Cd1 In1 K1 P2 [I-4m2]; r2SCAN; mass per unit volume 4.10 g cm⁻³; energy relative to competing phases 92 meV/atom; E_coh per atom 2.57 eV atom⁻¹
Au2 Li1 Tm1 [Fm-3m]; PBE; mass per unit volume 12.06 g cm⁻³; energy relative to competing phases 5 meV/atom; total density of states (TDOS) at E_F 0.67 per eV per atom
Co2 H6 Sr1 [P-31m]; r2SCAN; mass per unit volume 4.28 g cm⁻³; energy relative to competing phases 10 meV/atom; E_coh per atom 3.08 eV atom⁻¹; total density of states (TDOS) at E_F 0.04 per eV per atom
Mg1 Ni2 P2 [I4/mmm]; r2SCAN; mass per unit volume 5.16 g cm⁻³; E_coh per atom 4.15 eV atom⁻¹; total density of states (TDOS) at E_F 0.408 per eV per atom
As1 Rb1 Sb1 [C2/m], spin-restricted; r2SCAN+rVV10; mass per unit volume 4.46 g cm⁻³; E_coh per atom 2.65 eV atom⁻¹
Ca2 Ni1 O5 Sr2 [C2/m]; r2SCAN+U; mass per unit volume 4.64 g cm⁻³; energy relative to competing phases 124 meV/atom
Br6 Cs1 Mn1 V1 [P3m1]; r2SCAN+U+rVV10; mass per unit volume 3.86 g cm⁻³; energy relative to competing phases 47 meV/atom
Rb1 S1 Tl1 [P6₃/mmc]; r2SCAN+rVV10; mass per unit volume 6.09 g cm⁻³; energy relative to competing phases 124 meV/atom; E_coh per atom 2.85 eV atom⁻¹
barium hexafluorohafnate [P4₂/mcm]; r2SCAN; mass per unit volume 5.25 g cm⁻³; energy relative to competing phases 37 meV/atom; E_coh per atom 5.85 eV atom⁻¹
Li2 Mg5 Ni3 O10 [P1]; r2SCAN; mass per unit volume 4.41 g cm⁻³; energy relative to competing phases 14 meV/atom; E_coh per atom 4.92 eV atom⁻¹
silver hexachloroplatinate [R-3]; r2SCAN+rVV10; mass per unit volume 5.20 g cm⁻³; energy relative to competing phases -64 meV/atom; E_coh per atom 2.95 eV atom⁻¹
sodium calcium orthosilicate [I-4]; r2SCAN; mass per unit volume 2.61 g cm⁻³; energy relative to competing phases 66 meV/atom; E_coh per atom 5.20 eV atom⁻¹; vs lab value: Na2CaSiO4 (isometric, P213): density 2.79 g/cm³
B1 Co3 Sc1 [Pm-3m]; PBE; mass per unit volume 6.73 g cm⁻³; energy relative to competing phases 43 meV/atom; E_coh per atom 5.48 eV atom⁻¹; total density of states (TDOS) at E_F 0.38 per eV per atom
Co1 Li1 Ni1 O4 [Imma]; r2SCAN+U; mass per unit volume 4.99 g cm⁻³; energy relative to competing phases -24 meV/atom
Ag1 Br6 Cs2 Fe1 [Fm-3m]; r2SCAN+rVV10; mass per unit volume 4.92 g cm⁻³; E_coh per atom 3.10 eV atom⁻¹
SrCu2S2 [C2/m]; r2SCAN; mass per unit volume 3.95 g cm⁻³; energy relative to competing phases 56 meV/atom; E_coh per atom 4.16 eV atom⁻¹
As2 C2 Ta3 W1 [P3m1]; r2SCAN; mass per unit volume 13.32 g cm⁻³; energy relative to competing phases 102 meV/atom; E_coh per atom 7.04 eV atom⁻¹; total density of states (TDOS) at E_F 0.41 per eV per atom
perovskite MnVO₃ [Pnma]; r2SCAN+U; mass per unit volume 5.11 g cm⁻³
Ta2O3F4 [P21/m]; r2SCAN+rVV10; mass per unit volume 7.04 g cm⁻³; energy relative to competing phases 85 meV/atom; E_coh per atom 6.48 eV atom⁻¹
Lu13 Ni5 [Immm]; r2SCAN; mass per unit volume 10.24 g cm⁻³; E_coh per atom 4.62 eV atom⁻¹; total density of states (TDOS) at E_F 1.061 per eV per atom
Cu2 La1 Mg1 [Fm-3m]; r2SCAN; mass per unit volume 5.93 g cm⁻³; energy relative to competing phases 66 meV/atom; E_coh per atom 3.46 eV atom⁻¹; total density of states (TDOS) at E_F 1.03 per eV per atom
Y6NiGaGe [Immm]; r2SCAN; mass per unit volume 5.25 g cm⁻³; energy relative to competing phases 43 meV/atom; E_coh per atom 4.51 eV atom⁻¹; total density of states (TDOS) at E_F 0.86 per eV per atom
ZnIn2S4 [P3m1]; r2SCAN+rVV10; mass per unit volume 4.42 g cm⁻³; energy relative to competing phases 78 meV/atom; E_coh per atom 3.51 eV atom⁻¹; vs lab value: ZnIn2S4 ((III)a layered polytype, R3m): density 4.38 g/cm³
Mg3VO4 [Cmmm]; r2SCAN+U; mass per unit volume 4.10 g cm⁻³; energy relative to competing phases 5 meV/atom
N5 Ta4 Zr1 [R-3m]; r2SCAN; mass per unit volume 13.46 g cm⁻³; energy relative to competing phases 104 meV/atom; E_coh per atom 7.52 eV atom⁻¹; total density of states (TDOS) at E_F 0.32 per eV per atom
Br1 Cl2 Ir1 [C2/m]; r2SCAN+rVV10; mass per unit volume 6.08 g cm⁻³; energy relative to competing phases 2 meV/atom; E_coh per atom 3.56 eV atom⁻¹
lutetium oxybromide [Pmmn]; r2SCAN+rVV10; mass per unit volume 6.69 g cm⁻³; energy relative to competing phases 51 meV/atom; E_coh per atom 6.11 eV atom⁻¹
SnH4 [I-42m]; rev-vdW-DF2; mass per unit volume 2.50 g cm⁻³
Al3 Ba3 C16 [P6/mmm]; r2SCAN+rVV10; mass per unit volume 3.37 g cm⁻³; energy relative to competing phases 89 meV/atom; E_coh per atom 6.51 eV atom⁻¹; total density of states (TDOS) at E_F 0.26 per eV per atom
Pr1 Te4 Tl3 [R-3m]; r2SCAN; mass per unit volume 7.44 g cm⁻³; total density of states (TDOS) at E_F 0.278 per eV per atom
B5 C1 N1 [C2]; PBE; mass per unit volume 2.70 g cm⁻³; energy relative to competing phases 128 meV/atom; E_coh per atom 6.64 eV atom⁻¹
CsAcI4 [P2/c]; PBE; mass per unit volume 3.91 g cm⁻³; energy relative to competing phases 30 meV/atom; E_coh per atom 3.18 eV atom⁻¹